Compound & Space group & Case & Theory & Remark & Result \\
\hline
amorphous In-Ga-Zn oxide (In:Ga:Zn = 1:2:1) & - & Zn atom (bonded to 4 O; 3.29 Å from the defect) at an O vacancy holding one H (charge -1; as H on metal; the missing O was bonded to 1 In, 2 Ga and 1 Zn; nearest metals Zn at 1.8 Å, In at 2.2 Å, Ga at 2.4 Å, Ga at 3.1 Å and Zn at 3.4 Å) & HSE06 on r2SCAN geometries & such values missed their lab check; a learned potential made the glass; it may ionize in a larger cell; metals trap two of the electrons, and in HSE06 such forms are almost never as stable as charge +1 & quadrupole coupling C_Q of ⁶⁷Zn 31.7 MHz \\
the gas-phase dissociative ionization e⁻ + Sn(tBu)(NMe2)3 → Sn(tBu)(NMe2)2 + NMe2⁺ + 2 e⁻ & - & - & ωB97M-V//ωB97X-D3(BJ) & not checked against measurements; a ground state's spin is unsure; the ion is taken intact, though it has a lower isomer & thermochemical threshold energy at 0 K 11.31 eV \\
SiC & F-43m & in shear on (111) along [1-10], other stresses relaxed & HSE06 on r2SCAN geometries & the same calculation in r2SCAN missed its lab check & ideal shear strength (estimated at r2SCAN's peak strain) 35.0 GPa \\
the aqueous reaction H2O2 + Ge(OH)3(OGeH3) → Ge(OH)3(OOH) + GeH3(OH) & - & undissociated molecules at 1 mol/L in pure water, no explicit solvent & PBE0-D3(BJ)/SMD//B3LYP-D4 & checked against only a few measurements & Gibbs energy of reaction at 25 °C 20.2 kJ/mol \\
amorphous oxide with a metal composition of In:Ga:Zn = 2:2:1 & - & Ga atom (bonded to 5 O at 1.85 to 2.12 Å), defect-free, quenched sample 4 & LAK on r2SCAN geometries & such values missed their lab check; a learned potential made the glass & quadrupole coupling C_Q of ⁷¹Ga -14.0 MHz \\
the reaction NH3* + O* → NH2* + OH* on Al/Ir-terminated IrAl(110) & - & - & harmonic transition-state theory on optB88-vdW//rev-vdW-DF2 & the same calculation in rev-vdW-DF2 missed its lab check on barriers; the saddle has no imaginary mode on a rigid slab & log10 of the forward rate constant in s⁻¹ (200 °C, per site at unit coverages) 3.4; log10 of the forward rate constant in s⁻¹ (300 °C, per site at unit coverages) 4.9; log10 of the forward rate constant in s⁻¹ (400 °C, per site at unit coverages) 5.9; log10 of the backward rate constant in s⁻¹ (300 °C, per site at unit coverages) 7.2 \\
monoclinic ZrO2 & P21/c & Os-on-Zr substitution (Os_Zr), in its lowest form at each charge & DFT-HSE06 & the supercell may bias an open shell's anisotropy; not checked against measurements & slope of the formation energy with tensile biaxial strain in the (001) plane (charge -1, Fermi level at the valence band top) 13 meV/%; slope of the formation energy with tensile strain under uniaxial stress along [100] (charge -1, Fermi level at the valence band top) -41 meV/% \\
amorphous HfO2 with 6.7 OH per nm² & - & F atom (bonded to 2 Hf of the surface) of reacted ClF3 (split into ClF (with no bond to the surface) and 2 × F (on Hf)), coverage 0.84 per nm² & r2SCAN+rVV10 & one small patch, and a learned potential made the glass; other products may be lower & shortest bond length F-Hf (to the surface) 2.13 Å; longest bond length F-Hf (to the surface) 2.25 Å; height above the adsorbate-free surface's top heavy atom -2.5 Å \\
diamond cubic Si & Fd-3m & Au on a lattice site complexed with F at an interstitial site (Au_Si–F_i), net spin 1 μB at charge +1 and 2 μB at charge 0 & DFT-r2SCAN & it has rearranged away from the named sites; the spin is unsure & mass-weighted displacement ΔQ between the charge states (+1/0) 2.50 amu^½ Å; largest displacement of an atom between the charge states (+1/0) 0.25 Å \\
a C dangling bond (backed by three Si) near the interface of SiO2 on the polar faces of 4H-SiC & - & 0.8 Å into the 4H-SiC from interface 2, the C face, (000-1), of 4H-SiC against SiO2, total charge 0, reaction: C-F + H2O → C-OH + HF & RPBE + transition-state theory with a kT/h prefactor & one path at one site in one model; an end point may not be fully relaxed; the reactants have a lower arrangement; not checked against measurements & log10 of the zero-point-corrected forward rate per second (at 125 °C) -39.0; log10 of the zero-point-corrected forward rate per second (at 400 °C) -17.5 \\
wurtzite GaN & P63mc & Zn-on-Ga substitution complexed with H at an interstitial site (Zn_Ga–H_i), charge 0, atom: N with 3 Ga at 1.91 to 1.95 Å and 1 Zn at 1.94 Å, 1.9 Å from the defect & r2SCAN ΔSCF & such values missed their lab check & core-level N 1s binding-energy shift (relative to the perfect crystal) -0.27 eV; initial-state part of the N 1s shift (relative to the perfect crystal) -0.27 eV; final-state (screening) part of the N 1s shift (relative to the perfect crystal) 0.00 eV \\
gas-phase dissociative ionization e⁻ + CH2FCH=CH2 → C2H3⁺ + CH2F + 2 e⁻ & - & parent molecule: 3-fluoropropene & CCSD(T)//ωB97X-D3(BJ) & - & thermochemical threshold energy at 0 K 12.94 eV \\
CO2* on Ru(10-15) & - & - & detailed balance with unit sticking on r2SCAN+rVV10//rev-vdW-DF2 & the same calculation in rev-vdW-DF2 missed its lab check on binding energies & log10 of the desorption rate constant in s⁻¹ (200 °C) 0.7; log10 of the desorption rate constant in s⁻¹ (300 °C) 3.4; log10 of the desorption rate constant in s⁻¹ (400 °C) 5.3 \\
alpha-Ga2O3 & - & Na-on-Ga substitution (Na_Ga), charge -2, no free-carrier scattering, 1e20 defects/cm³, averaged over directions & HSE06 (partly with r2SCAN force constants) + T-matrix and Boltzmann transport & the same calculation in r2SCAN missed its lab check on dopants that give free carriers & lattice thermal conductivity at 300 K (with only the defect's mass change) 14.4 W/(m K) \\
amorphous Ta2O5 film surface with an areal OH density of 4.7/nm² & - & reaction Ru(tmm)(CO)3 → Ru(tmm)(CO)2* + CO (Ru(tmm)(CO)3 = tricarbonyl(trimethylenemethane)ruthenium) at a full inhibitor layer of acetylacetone (enol) (bound by Hacac + OH* → C5H7O2* + H2O; 3.1 per nm²), less one molecule per cell,, 1.27 nm² cell & ωB97M-V//r2SCAN+rVV10 & not checked against measurements; one patch of a glass that a learned potential made; the slab has a lower form & reaction energy (from the separated reactants to the adsorbed products) 0.19 eV; reaction energy (from the separated reactants to the separated products) 0.35 eV \\
a-InGaZnO4 model prepared by cooling at 270 K/ps & - & Zn atom (bonded to 4 O; 2.48 Å from the defect) at interstitial H (charge +1; as a hydroxyl; nearest metals Zn at 2.4 Å, Zn at 2.5 Å, Ga at 2.6 Å, In at 2.8 Å and Zn at 2.8 Å) & HSE06 on r2SCAN geometries & such values missed their lab check; a learned potential made the glass; includes a lasting rearrangement of the glass; the sign means little, as η is near 1 & quadrupole coupling C_Q of ⁶⁷Zn -15.3 MHz \\
thermal ALD process for MoSi2 with MoCl5 as the first precursor and SiH4 as the second reactant on Si-terminated tetragonal MoSi2(112) & - & doses: 10 Pa for 2 s then 100 Pa for 10 s, with 5 s purges & a mean-field microkinetic model on RPBE//rev-vdW-DF2 (worse than guessing on published processes) & this model missed its lab check; some by-products' volatility is assumed; saturation is unsure, as dense layers rebuild the surface; etching; that may be false, as this functional puts deposition too far uphill; the amount may depend on the film's assumed reach & net Mo growth per cycle (200 °C) -4.6 atoms/nm²; net Si growth per cycle (200 °C) -9.1 atoms/nm²; net Mo growth per cycle (300 °C) -5.0 atoms/nm²; net Si growth per cycle (300 °C) -10 atoms/nm²; net Mo growth per cycle (400 °C) -5.0 atoms/nm²; net Si growth per cycle (400 °C) -10 atoms/nm² \\
elementary step SiH3I* + * → SiH2I* + H* on CoSi2(111) with Si termination & - & - & RPBE//rev-vdW-DF2 & the saddle is mainly another motion than the bond's breaking & energy of the transition state relative to the gas-phase reactant 0.54 eV \\
amorphous oxide with a metal composition of In:Ga:Zn = 10:1:1 & - & Ga atom (with a share of the trapped electrons; neighbours O at 1.85 and 1.86 Å; nearest metal In at 2.90 Å; 2.86 Å from the defect) at an O vacancy holding one H (charge -1; as H on metal; the missing O was bonded to 3 In; nearest metals In at 2.1 Å, In at 2.2 Å, In at 2.4 Å, Ga at 2.9 Å and In at 3.5 Å) & LAK on r2SCAN geometries & such values missed their lab check; a learned potential made the glass; it may ionize in a larger cell; metals trap two of the electrons, and in HSE06 such forms are almost never as stable as charge +1; includes a lasting rearrangement of the glass & quadrupole coupling C_Q of ⁷¹Ga 53.3 MHz; field-gradient asymmetry η 0.05 \\
Sr-Sn co-doped wurtzite AlN with 8.33% Sr and 8.33% Sn on the cation sites & - & stress-free, one quasi-random Al40Sr4Sn4N48 cell & r2SCAN+rVV10 & - & effective coordination number of N 3.7; mean bond length of N 1.919 Å \\
PtAl & P213 & interstitial Pt & r2SCAN + transition-state theory with r2SCAN vibrations & this method missed its lab check on diffusion in compounds & log10 of the defect's own diffusion coefficient in cm²/s at 300 °C -10.6 \\
reaction Ni(dmap)* → Ni(CH3N(CH2)CH2CH(CH3)O)* + H* on Ni(111) & - & dmap: 1-dimethylamino-2-propoxide & RPBE//rev-vdW-DF2 & this method puts whole depositions too far uphill & reaction energy (each species adsorbed separately) 0.45 eV \\
clean (100) surface of Si0.5Ge0.5 with p(2×2) ordering of buckled dimers & - & reaction GeH4 → GeH3* + H*, 1.22 nm² cell, gas at 10 Pa & transition-state theory on optB88-vdW//r2SCAN+rVV10 & r2SCAN+rVV10 missed its lab check on sticking probabilities; a lower path may exist; one random arrangement of the alloy & Arrhenius activation energy of the reaction from the adsorbed state (250 °C) 0.35 eV; log10 of the rate constant of the reaction from the adsorbed state in s⁻¹ (250 °C) 9.0; log10 of the reverse rate constant in s⁻¹ (250 °C) -1.9; log10 of the forward rate per site in s⁻¹, ignoring the reverse reaction (250 °C) 1.9 \\
α-cristobalite SiO2(101) with 4.9 NH2 per nm² & - & surface N atom (bonded to 2 H and Si; level with the surface's top heavy atom; one of 4 alike) & r2SCAN on r2SCAN+rVV10 geometries & one of several forms of this termination; the surface is metastable, as it has a lower form & Bader charge of N (ground state) -1.66 e; Bader charge of N (with the core hole, counting its charge) -1.40 e \\